Calculated properties

[HISS+SOC] (100)-oriented Cd3S2Te surface [Imm2], 4.3 Å film: calculated E_g = 3.3 eV